Calculated properties

Crystal	System	Theory	Remark	Principal ²⁵Mg hyperfine value (smallest in size) [MHz]	Principal ²⁵Mg hyperfine value (middle in size) [MHz]	Principal ²⁵Mg hyperfine value (largest in size) [MHz]
hexagonal BN	Mg(B)-H(i), at the measured lattice, charge +1, spin 1/2, about C1 symmetry, nucleus: Mg with 4 N at 1.96 to 2.12 Å and 1 H at 2.12 Å, part of the defect, 2.0 Å from the atom with the most spin	DFT-HSE06	the isotropic part lacks core polarization	7.09	8.68	9.00